| Crystal | Space group | Functional | Result |
|---|---|---|---|
| Ca2PdCu3Ge4 | P-4m2 | r2SCAN | electric field gradient Vzz at Ca 0.61 ×10²¹ V/m²; quadrupole asymmetry parameter for calcium 0.39; Ca quadrupolar coupling constant CQ (absolute value) 0.604 MHz; max. NQR freq. (Ca) 0.128 MHz; electric field gradient Vzz at Pd 2.01 ×10²¹ V/m²; quadrupole asymmetry parameter for palladium 0.00 |
| MgCo₂P₂O₈ | P2₁/c, No. 14 | r²SCAN+U shifted to the HSE06 gap | static refractive index n(0) 1.64; electronic dielectric constant 2.68; 589 nm refractive index 1.65; Δn (long-wavelength limit) 0.038; Δn at 589 nm 0.040; Abbe number 57 |